At the the Boltzmann equation for a metal (r²SCAN, scaled by Ziman's formula, with PBEsol's spin-orbit correction) level, Hf$_3$Ni$_4$Ge$_4$ [#71] shows a Ziman resistivity ρ$_e$-ph at T = 77 K (r²SCAN plus SOC correction, if any) of 7.04 uOhm cm.
According to r²SCAN, Zr3SnN [Pm-3m] has a calculated electronic band gap of 0.00 eV.
According to r²SCAN, AlCr4S8 [F-43m] has a formation energy from the elements of -1.03 eV per atom.
At the r²SCAN level, Sc3InO [Pm-3m] shows a theoretical density of 5.06 g/cm³, an energy relative to competing phases of -25 meV atom⁻¹, a cohesive energy of the solid of 5.08 eV per atom and a density of states at the Fermi level of 0.65 per eV per atom.
According to G0W0 from r²SCAN, α-Ga$_2$O$_3$ (gap: G0W0, wavelength: 193, thickness: 500) has a calculated target G0W0 bandgap for the scissors-shifted spectrum of 5.22 eV. In the lab, Ga2O3 (R-3c) shows a band gap of 5.1 eV (α, corundum).
According to HSE, Hg$_2$WO$_4$ [#15] has a total magnetic moment per atom of 0.00 μB/atom.
According to r²SCAN+U, Mg$_3$Cr$_2$O$_7$ [#36] has a theoretical density of 4.19 g/cm³ and an energy relative to competing phases of 108 meV atom⁻¹.
According to r²SCAN, MgCN$_2$ [#166] has an electronic contribution to the dielectric constant of 3.22.
According to Meep, on r²SCAN+U with the gap of HSE06, FeV$_2$O$_6$ [#12] has an extinction ratio of the wire grid at 193 nm of 40.1 dB and an optical transmission through the wire-grid polarizer (WGP) at 193 nm of 27 %.
According to r²SCAN, Pd$_2$AgAl [#123] has a total magnetic moment per atom of 0.00 μB/atom.
At the AMSET without the carriers' screening of phonons (r²SCAN's bands fitted to HSE06's, with spin-orbit coupling) level, Rb$_2$ZnSnTe$_4$ [#121] shows an AMSET-calculated hole mobility μ$_h$ at 900 K of 5 cm²/(V s), a peak thermoelectric power factor (PF) for holes calculated with AMSET at 900 K of 9.2 μW/(cm K²), a p-type Seebeck coefficient S (10¹⁹ cm⁻³, 900 K, AMSET) of 490 μV K⁻¹, a maximum p-type thermoelectric figure of merit at 900 K (assumed κ$_L$) of 0.62, a hole drift mobility along the second-best axis at T = 900 K from AMSET of 5 cm²/(V s) and a polar optical phonon scattering rate of holes in the pure crystal at 900 K of 309.5 per ps.
At the GGA-PBEsol level, a (210)-oriented Mg$_2$Hg surface [#62] shows an E$_{surf}$ of 0.70 J m⁻².
According to r²SCAN, a (211)-oriented AuCu3-type ScGa$_3$ surface has an E$_{vac}$ − E$_F$ of 4.00 eV.
At the r²SCAN level, a (100)-oriented CaCr$_2$O$_4$ surface [#62] shows a valence band maximum below the vacuum level of 2.79 eV.
At the anisotropic Eliashberg theory in PBEsol level, RhSi$_2$ [#225] shows a superconducting transition temperature from anisotropic Eliashberg theory of 4.3 K.
At the r²SCAN+rVV10 level, a (110)-oriented Ag$_2$Ga$_2$TeS$_3$ surface [#5] shows an E$_{surf}$ of 0.52 J m⁻².
According to Boltzmann equation in the hybrid HSE06, ZnMo$_8$O$_{10}$ [#109] (remark: k-mesh untested; metallic, and in good metals electrons carry most of the heat; the lattice part leaves out scattering by electrons, so may be too high) has a κ$_{ph}$ anisotropy ratio (max/min, 300 K, HSE06-BTE) of 1.02, a lattice contribution to the thermal conductivity at 300 K, minimized over direction (Boltzmann equation, HSE06 hybrid functional) of 12.61 W/(m K) and a HSE06 lattice thermal conductivity κ$_{lat}$ at 300 K, averaged over x, y and z of 12.69 W/(m K).
According to HSE, NdSiSe$_3$ [#14] (remark: 4f levels left out) has a calculated E$_g$^dir of 2.87 eV and a calculated band gap with SOC of 2.71 eV.
According to r²SCAN, Al2Ge2O7 [P21/c] has a theoretical density of 4.14 g/cm³, an energy relative to competing phases of 73 meV atom⁻¹ and a cohesive energy of the solid of 5.60 eV per atom.
At the r²SCAN level, VFe6Ge [R-3m] shows a rigidity modulus of 75 GPa and a Young's modulus (Y) of 194 GPa.
At the r²SCAN+rVV10 level, AlGeTe3 [P-31m] shows a frequency of the lowest Γ-point optical mode of 61 cm^-1, a frequency of the highest optical mode at the Γ point (LO–TO splitting included) of 301 cm^-1 and a static dielectric constant perpendicular to the layers of 6.84.
At the r²SCAN+rVV10 level, a (102)-oriented ZnInAsTe surface [#24] shows a valence band maximum below the vacuum level of 5.23 eV.
According to Boltzmann equation in r²SCAN, with Ag's mass set to 197, AgCdO$_2$ [#2] (temperature: 300, grain: 20, mass of: Ag, mass: 197.0) has an average lattice thermal conductivity at 300 K (BTE, r2SCAN) with the atomic mass of one element changed of 6.11 W/(m K), a lattice thermal conductivity along the most conductive direction at 300 K (BTE, r2SCAN, atomic mass of one element changed) of 8.50 W/(m K), a r2SCAN BTE phonon thermal conductivity κ$_{ph}$ in the direction of poorest heat conduction at 300 K, with one element assigned a different mass of 4.32 W/(m K), a ratio of maximum to minimum directional lattice thermal conductivity at 300 K from the Boltzmann transport equation with r2SCAN and an altered atomic mass for one element of 1.97, a κ$_{lat}$ (avg., isotopically pure, 300 K, r2SCAN-BTE, mass of one element modified) of 6.17 W/(m K) and an average frequency-normalised phonon broadening at 300 K from Boltzmann transport in r2SCAN with a modified mass for one element of 1.98 %.
According to r²SCAN, NaGe$_2$N$_3$ [#36] has an electronic contribution to the dielectric constant of 4.67, a frequency of the lowest Γ-point optical mode of 156 cm^-1, a frequency of the highest optical mode at the Γ point (LO–TO splitting included) of 996 cm^-1 and an average frequency of the IR-active modes of 391 cm^-1.